## Zr5Se4 [I4/m]
r2SCAN results
cell volume per atom: 22.2 Å³ per atom

## Fr4CuBr3 [Cmmm]
r2SCAN results
cell volume per atom: 52.0 Å³ per atom